Computed values

formula  symmetry  case  theory  remark  result
Co  #194  F bound to a monovacancy, FM, F–Co CN = 9, incl. E<sub>f</sub>(vacancy), μ_F from HF less the released H<sub>2</sub>  RPBE  not checked against measurements  solution energy (without zero-point energy) 3.44 eV; solution energy (with zero-point energy) 3.36 eV
Ti  #194  Cl<sub>i</sub>, most stable position, Cl coordination: 6 Ti, Cl source: Cl<sub>2</sub>(g)  RPBE on rescaled r2SCAN geometries  not checked against measurements  solution energy (without zero-point energy) -0.01 eV; solution energy (with zero-point energy from r2SCAN) 0.04 eV
Ni atom inserted into amorphous Si<sub>4</sub>O<sub>5</sub>N<sub>2</sub>  -  q = -1, E<sub>F</sub> = E<sub>g</sub>/2 above the VBM, average of the lowest-energy sites of all cells  PBEsol on r2SCAN geometries  not checked against measurements; a learned potential made the glass  solution energy (against bulk Ni) 2.21 eV; solution energy (against a free Ni atom) -3.25 eV
titanium tantalum nitride (TiTaN<sub>2</sub>)  #141  Pt<sub>N</sub>, ordered phase of the alloy  RPBE on r2SCAN geometries  not checked against measurements  solution energy (against bulk Pt and N2) 5.16 eV
MoSi2  I4/mmm  interstitial V  PBEsol on r2SCAN geometries  not checked against measurements; may not be converged with the cell's size  solution energy (against bulk V) 5.99 eV
titanium aluminum carbide (Ti<sub>2</sub>AlC)  #194  Sn<sub>i</sub>  RPBE on r2SCAN geometries  not checked against measurements; it pushes an atom of Al off its site  solution energy (against bulk Sn) 0.41 eV
tantalum silicide (TaSi<sub>2</sub>)  #180  Sc<sub>Si</sub>, element-rich limits at μ<sub>i</sub> = μ<sub>i</sub>(pure element) or where a vacancy formation energy reaches zero, other compounds neglected  r2SCAN meta-GGA  not checked against measurements  solution energy (Ta-rich, Sc from bulk Sc) 0.63 eV; solution energy (Si-rich, Sc from bulk Sc) 1.32 eV
Os  P63/mmc  Ga on Os's site  optB86b-vdW on r2SCAN geometries  not checked against measurements  solution energy (against bulk Ga) 0.87 eV
amorphous TiSi2O6  -  one NO molecule, at one cell's lowest site, centred 2.92 Å from the nearest atom of the undisturbed glass, closest contact N to O 2.69 Å  PBE0-D3(BJ) on r2SCAN+rVV10 geometries  not checked against measurements; a learned potential made the glass; the search can miss sites where the gas takes an electron or reacts  solution energy (from the free gas, negative if bound) -0.30 eV
iridium oxide (IrO<sub>2</sub>)  #136  Os<sub>O</sub>  RPBE on r2SCAN geometries  not checked against measurements  solution energy (against bulk Os and O2) 6.48 eV
Co atom inserted into amorphous GeS<sub>2</sub>  -  q = +3, E<sub>F</sub> = E<sub>g</sub>/2 above the VBM, average of the lowest-energy sites of all cells  r2SCAN meta-GGA  not checked against measurements; a learned potential made the glass; the guest binds to a flaw of the glass in some cells; charge or spin leaves the guest in some cells  solution energy (against bulk Co) 3.15 eV; solution energy (against a free Co atom) -1.48 eV
an extra Ni atom in hydrogenated amorphous carbon (a-C:H) with 36% H  -  charge -1, Fermi level at mid-gap, mean over cells' lowest sites  r2SCAN meta-GGA  not checked against measurements; the glass is a bond-switching model  solution energy (against bulk Ni) 2.18 eV; solution energy (against a free Ni atom) -2.41 eV
Ta4N5  I4/m  V on Ta's site  optB86b-vdW on r2SCAN geometries  not checked against measurements  solution energy (against bulk V and bulk Ta) 0.32 eV
intermetallic RuTi  #221  Cl<sub>i</sub>, most stable position, Cl coordination: 2 Ru + 4 Ti, Cl source: Cl<sub>2</sub>(g)  RPBE on rescaled r2SCAN geometries  not checked against measurements  solution energy (without zero-point energy) 5.13 eV; solution energy (with zero-point energy from r2SCAN) 5.19 eV
molybdenum carbide (Mo<sub>2</sub>C)  #60  B at a vacancy trap on the C sublattice, B coordinated by 6 Mo, vacancy formation energy included, referenced to α-rhombohedral B and elemental C  r2SCAN meta-GGA  not checked against measurements  solution energy (without zero-point energy) -0.04 eV
TiSi2  Cmcm  Ca on Si's site, the lowest of the inequivalent sites, rich limits set by the pure elements or spontaneous vacancies, ignoring other compounds  PBEsol on r2SCAN geometries  not checked against measurements  solution energy (Ti-rich, Ca from bulk Ca) 1.75 eV; solution energy (Si-rich, Ca from bulk Ca) 2.75 eV